Relaxed structures from a DFT study of one Ga atom on free-standing monolayer 1H-TaS2 with O in place of one S of the upper face

They can include metastable forms and reference structures, such as a clean host or a free molecule. Learned potentials proposed many of the starting structures, and made any amorphous part.

A slab (GaOS31Ta16), relaxed in rev-vdW-DF2:
49
Lattice="13.3021 0 0 -6.6511 11.52 0 0 0 17" pbc="T T F"
S -0.001 0.018 6.104
S 3.325 0.043 6.315
S 6.647 0.031 6.315
S 9.963 0.043 6.319
S 1.69 2.893 6.287
S 8.312 2.904 6.344
S 11.608 2.895 6.304
S -0.005 5.78 6.329
S 3.343 5.762 6.318
S 9.96 5.767 6.32
S 4.989 8.638 6.251
S 8.306 8.645 6.265
S -1.655 8.663 6.286
S 1.646 8.666 6.299
S 4.983 2.905 6.353
S 6.647 5.773 6.365
Ta 6.636 9.675 7.734
Ta 1.563 0.947 7.803
Ta 11.736 0.931 7.806
Ta 0.013 3.812 7.845
Ta -3.329 9.599 7.84
Ta 3.352 9.595 7.837
Ta 4.998 0.97 7.898
Ta 8.293 0.98 7.899
Ta 6.656 3.842 7.926
Ta 3.299 3.863 7.901
Ta 9.978 3.866 7.9
Ta -1.695 6.765 7.869
Ta 1.702 6.751 7.868
Ta 4.967 6.785 7.889
Ta 8.333 6.775 7.888
Ta -0.011 9.629 7.868
O 6.654 11.488 8.885
S 3.243 0.021 9.398
S 10.044 0.022 9.396
S 1.636 2.827 9.427
S 11.66 2.83 9.412
S -0.004 5.765 9.396
S 6.647 5.803 9.443
S -1.673 8.676 9.435
S 1.666 8.679 9.42
S 5.034 8.747 9.425
S -5.042 8.755 9.41
S 6.647 0.007 9.467
S 4.963 2.892 9.467
S 8.332 2.891 9.476
S -3.329 5.784 9.458
S 3.329 5.78 9.461
Ga 6.668 10.659 10.896

A slab (GaOS31Ta16), relaxed in rev-vdW-DF2:
49
Lattice="13.3021 0 0 -6.6511 11.52 0 0 0 17" pbc="T T F"
S 6.65 11.514 5.885
S 3.321 0.022 6.098
S 6.65 0.011 6.084
S 9.969 0.021 6.099
S 1.685 2.868 6.097
S 4.983 2.878 6.138
S 8.314 2.877 6.126
S 11.612 2.869 6.116
S -0.007 5.773 6.112
S 3.339 5.751 6.089
S 9.964 5.754 6.089
S -1.661 8.638 6.088
S 1.656 8.641 6.102
S 5.01 8.621 6.1
S 8.289 8.63 6.116
S 6.648 5.765 6.151
Ta 1.565 0.903 7.604
Ta 11.736 0.881 7.61
Ta 0.012 3.824 7.622
Ta -3.319 9.602 7.644
Ta 3.346 9.6 7.639
Ta 6.633 9.719 7.623
Ta 5.01 0.931 7.679
Ta 8.29 0.945 7.68
Ta 6.66 3.829 7.703
Ta 3.319 3.868 7.678
Ta 9.96 3.872 7.678
Ta -1.708 6.724 7.654
Ta 1.708 6.708 7.655
Ta 4.949 6.72 7.691
Ta 8.349 6.713 7.691
Ta -0.011 9.629 7.657
O 0.008 0.005 8.641
S 3.251 0.012 9.198
S 10.036 0.012 9.198
S 1.638 2.824 9.216
S 11.661 2.827 9.203
S 4.966 2.869 9.24
S -0.004 5.76 9.203
S 6.648 5.781 9.243
S -1.669 8.643 9.219
S 1.667 8.647 9.202
S 5.028 8.685 9.213
S 8.271 8.694 9.2
S 8.332 2.868 9.252
S -3.316 5.763 9.27
S 3.317 5.761 9.269
S -0.001 11.509 9.264
Ga -0.016 3.835 11.115

A slab (GaOS31Ta16), relaxed in rev-vdW-DF2:
49
Lattice="13.3021 0 0 -6.6511 11.52 0 0 0 17" pbc="T T F"
S 6.665 11.486 6.104
S 1.703 2.868 6.247
S 5.003 2.862 6.345
S 8.328 2.855 6.343
S 11.625 2.852 6.304
S 0.008 5.74 6.316
S 3.363 5.718 6.32
S 9.978 5.722 6.32
S -1.64 8.611 6.282
S 1.673 8.62 6.313
S 5.026 8.597 6.284
S 8.307 8.603 6.295
S -3.297 11.502 6.283
S 0.016 11.504 6.318
S 3.333 11.516 6.323
S 6.663 5.729 6.373
Ta 1.613 0.927 7.735
Ta 11.759 0.892 7.807
Ta 0.042 3.775 7.832
Ta -3.304 9.555 7.838
Ta 6.658 9.663 7.797
Ta 5.003 0.923 7.886
Ta 8.308 0.933 7.902
Ta 3.309 3.797 7.888
Ta 6.667 3.785 7.926
Ta 9.991 3.814 7.898
Ta -1.671 6.714 7.866
Ta 1.706 6.686 7.869
Ta 4.973 6.73 7.904
Ta 8.353 6.72 7.899
Ta -0.005 9.576 7.87
Ta 3.378 9.556 7.851
O -6.59 11.504 8.882
S 1.63 2.772 9.427
S 11.685 2.796 9.407
S 0.005 5.714 9.399
S -1.662 8.62 9.438
S 1.684 8.626 9.417
S -5.015 8.689 9.413
S 5.059 8.681 9.432
S -3.415 11.488 9.392
S 3.416 11.506 9.398
S 4.976 2.845 9.461
S 8.349 2.846 9.478
S -3.304 5.734 9.46
S 3.339 5.718 9.46
S 6.665 5.751 9.45
S 0.004 11.484 9.46
Ga 0.807 0.369 10.896

A slab (GaOS31Ta16), relaxed in rev-vdW-DF2:
49
Lattice="13.3021 0 0 -6.6511 11.52 0 0 0 17" pbc="T T F"
Ga 4.724 10.491 5.921
S 6.649 11.518 7.68
S 3.325 0.022 7.931
S 6.644 0.004 7.908
S 1.692 2.881 7.883
S 4.98 2.885 7.927
S 8.313 2.882 7.939
S 11.609 2.876 7.899
S 3.334 5.744 7.896
S 9.964 5.746 7.907
S -0.003 5.763 7.925
S -1.654 8.646 7.896
S 1.653 8.648 7.897
S 5.014 8.626 7.899
S 8.293 8.632 7.901
S 9.978 0.026 7.95
S 6.648 5.757 7.972
Ta 11.766 0.945 9.444
Ta 1.573 0.96 9.428
Ta 0.011 3.79 9.443
Ta 6.658 9.699 9.427
Ta 5.023 0.975 9.495
Ta 8.248 0.974 9.513
Ta 6.641 3.794 9.518
Ta 9.975 3.847 9.497
Ta 3.321 3.851 9.485
Ta -1.698 6.731 9.469
Ta 1.709 6.725 9.467
Ta 4.937 6.714 9.504
Ta 8.349 6.73 9.497
Ta -3.327 9.58 9.458
Ta -0.002 9.612 9.475
Ta 3.329 9.559 9.473
O -6.634 11.498 10.416
S 3.256 0.007 10.994
S 10.038 0.011 10.979
S 1.649 2.833 11.025
S 11.654 2.836 11.024
S -0.002 5.746 10.993
S 6.649 5.775 11.039
S -1.666 8.646 11.036
S 1.657 8.644 11.035
S 5.043 8.687 11.012
S 8.269 8.695 11.02
S 4.955 2.878 11.072
S 8.332 2.88 11.076
S 3.309 5.749 11.072
S -3.316 5.758 11.068
S -0.015 11.499 11.079

A slab (GaOS31Ta16), relaxed in rev-vdW-DF2:
49
Lattice="13.3021 0 0 -6.6511 11.52 0 0 0 17" pbc="T T F"
Ga -4.744 10.463 5.924
S 13.295 0.002 7.68
S 3.314 0.029 7.943
S 6.646 0.009 7.909
S 9.961 0.027 7.926
S 1.684 2.878 7.89
S 4.979 2.886 7.945
S 8.307 2.886 7.927
S 11.601 2.881 7.904
S 3.331 5.749 7.903
S -0.014 5.766 7.924
S 9.962 5.75 7.905
S -1.668 8.648 7.891
S 5 8.627 7.888
S 8.281 8.634 7.914
S 1.643 8.651 7.906
S 6.645 5.761 7.965
Ta 11.722 0.934 9.429
Ta 1.538 0.955 9.441
Ta 0.005 3.799 9.446
Ta 6.613 9.7 9.427
Ta 5.036 0.972 9.511
Ta 8.275 0.974 9.496
Ta 6.661 3.811 9.518
Ta 3.312 3.855 9.495
Ta 9.959 3.854 9.491
Ta -1.705 6.737 9.471
Ta 1.694 6.723 9.468
Ta 4.949 6.734 9.495
Ta 8.345 6.707 9.507
Ta -3.32 9.574 9.477
Ta -0.018 9.616 9.474
Ta 3.343 9.582 9.451
O 6.649 11.504 10.417
S 3.252 0.015 10.988
S 10.029 0.012 10.995
S 1.641 2.836 11.031
S 11.646 2.831 11.012
S -0.011 5.75 10.998
S 6.64 5.78 11.047
S -1.669 8.646 11.046
S 1.659 8.653 11.021
S 5.022 8.69 11.028
S 8.254 8.698 11.004
S 4.96 2.883 11.07
S 8.328 2.877 11.076
S -3.317 5.757 11.072
S 3.309 5.762 11.069
S 0.001 11.504 11.076

A slab (GaOS31Ta16), relaxed in rev-vdW-DF2:
49
Lattice="13.3021 0 0 -6.6511 11.52 0 0 0 17" pbc="T T F"
Ga 12.282 0.658 6.01
S -5.822 11.044 6.177
S -1.45 2.807 6.521
S 3.54 11.354 6.453
S 1.79 2.813 6.856
S 5.101 8.58 6.87
S 3.361 5.752 6.97
S -0.061 5.854 6.981
S -4.82 8.379 7.05
S 1.567 8.673 7.002
S -3.008 11.51 7.053
S 5.104 2.871 7.23
S 6.714 5.673 7.219
S -1.597 8.612 7.168
S 6.9 0.095 7.545
S 10.017 5.5 7.507
S 8.528 2.737 7.698
Ta 10.499 1.505 8.232
Ta 1.694 0.795 8.319
Ta 0.151 3.889 8.328
Ta 3.366 9.506 8.348
Ta 6.811 9.662 8.325
Ta 1.691 6.71 8.542
Ta 3.294 3.898 8.582
Ta 4.937 6.735 8.582
Ta -3.308 9.59 8.619
Ta 4.991 1.003 8.838
Ta -1.622 6.736 8.784
Ta 8.281 6.688 8.827
Ta 0.003 9.56 8.804
O 13.256 0.026 8.859
Ta 6.656 3.849 8.914
Ta 9.642 4.078 9.502
Ta 7.935 1.158 9.569
S -1.616 2.905 9.787
S 1.553 2.724 9.945
S 3.292 11.443 9.927
S 5.067 8.822 9.951
S 3.123 0.023 10.142
S 0.087 5.655 10.128
S 1.8 8.619 10.136
S 8.197 8.796 10.14
S 3.291 5.792 10.156
S 4.785 2.954 10.316
S 6.493 5.915 10.315
S -1.708 8.658 10.299
S -3.312 6.099 10.636
S -0.309 11.338 10.655
S 7.95 3.121 10.99

A slab (GaOS31Ta16), relaxed in rev-vdW-DF2:
49
Lattice="13.3021 0 0 -6.6511 11.52 0 0 0 17" pbc="T T F"
Ga 1.835 1.011 5.924
S 6.641 11.517 7.681
S 3.322 0.02 7.944
S 6.647 0.006 7.906
S 9.969 0.021 7.928
S 1.685 2.88 7.901
S 4.98 2.884 7.936
S 8.315 2.886 7.934
S 11.605 2.879 7.895
S 3.334 5.75 7.899
S -0.007 5.765 7.928
S 9.963 5.75 7.903
S -1.661 8.648 7.898
S 1.645 8.647 7.896
S 5.005 8.631 7.888
S 8.292 8.632 7.891
S 6.652 5.762 7.962
Ta 11.735 0.938 9.425
Ta 6.649 9.676 9.414
Ta 1.536 0.926 9.454
Ta 5.035 0.974 9.506
Ta 8.277 0.962 9.496
Ta -0.011 3.803 9.452
Ta 6.653 3.814 9.512
Ta 3.335 3.866 9.498
Ta 9.98 3.856 9.489
Ta -1.706 6.739 9.472
Ta 1.703 6.732 9.468
Ta 4.948 6.739 9.49
Ta 8.354 6.745 9.491
Ta -3.339 9.555 9.467
Ta -0.003 9.612 9.474
Ta 3.336 9.569 9.452
O 6.646 11.492 10.42
S 3.264 0.009 10.988
S 10.038 0.007 10.992
S 1.651 2.834 11.012
S 11.651 2.825 11.017
S -0.003 5.75 10.997
S 6.649 5.783 11.033
S -1.666 8.651 11.04
S 1.66 8.651 11.032
S 5.031 8.698 11.02
S 8.258 8.701 11.024
S 4.963 2.881 11.069
S 8.334 2.878 11.064
S -3.322 5.758 11.065
S 3.317 5.765 11.069
S 0.002 11.503 11.076

A slab (GaOS31Ta16), relaxed in rev-vdW-DF2:
49
Lattice="13.3021 0 0 -6.6511 11.52 0 0 0 17" pbc="T T F"
Ga 11.496 1.051 5.925
S -6.639 11.514 7.683
S 3.329 0.016 7.908
S 6.661 0.006 7.905
S 9.979 0.018 7.924
S 1.692 2.871 7.882
S 8.326 2.873 7.931
S 11.627 2.869 7.93
S 3.347 5.749 7.905
S 0 5.759 7.913
S 6.652 5.758 7.948
S 9.979 5.751 7.906
S -1.651 8.632 7.886
S 1.665 8.64 7.917
S 5.012 8.618 7.882
S 8.304 8.63 7.914
S 4.992 2.881 7.952
Ta 1.592 0.936 9.418
Ta 6.633 9.677 9.42
Ta 5.011 0.929 9.491
Ta 11.759 0.887 9.458
Ta 8.285 0.965 9.502
Ta 0.049 3.823 9.459
Ta 6.68 3.827 9.509
Ta 3.295 3.851 9.488
Ta 9.955 3.865 9.504
Ta -1.674 6.729 9.472
Ta 1.692 6.698 9.471
Ta 4.968 6.738 9.488
Ta 8.348 6.709 9.492
Ta -3.298 9.591 9.456
Ta -0.016 9.61 9.471
Ta 3.369 9.576 9.457
O -6.618 11.505 10.417
S 3.259 0.004 11.005
S 10.032 0.009 10.999
S 1.649 2.811 11.029
S 11.663 2.828 10.996
S 4.974 2.871 11.04
S 0 5.748 11.019
S 6.651 5.778 11.045
S -1.661 8.639 11.044
S 1.675 8.647 11.012
S 5.04 8.685 11.028
S 8.28 8.696 11.002
S 8.338 2.865 11.075
S -3.308 5.768 11.071
S 3.331 5.759 11.06
S 0.003 11.504 11.07
